{"compound": "3-fold VO beside the dopant in Al-doped polar HfO2 with Δμ(O) = −3.9 eV", "method": "VASP (PBEsol, Makov-Payne)", "E_relax for the first trapped electron [eV]": 1.03, "effective Hubbard U of the defect [eV]": 0.172, "binding energy Eb [eV]": 1.19}